formula, system, theory, remark, log10(R_W(110)/R_Si₃N₄) for uptake at 150 °C, log10(R_W(110)/R_Si₃N₄) for uptake at 250 °C, log10(R_W(110)/R_Si₃N₄) for uptake at 350 °C
uncovered W(110) vs. NH₂/NH-terminated amorphous Si₃N₄ (4.3 and 4.3 per nm² respectively), "initial uptake of (cyclopentadienyl)trimethoxohafnium after the inhibitor bis(dimethylamino)dimethylsilane (100 Pa; a layer with a one-molecule gap in each cell wherever it stays), p_precursor = 10 Pa", transition-state theory on rev-vdW-DF2//r²SCAN+rVV10 (no better than guessing on published processes), "this method missed its lab check on sticking probabilities; first steps on ideal surfaces, not a film's selectivity; one patch of a glass that a learned potential made; the slab has a lower form; this approach missed its lab check on selectivity; uptake on W(110) may be too high", 5.4, 6.0, 6.5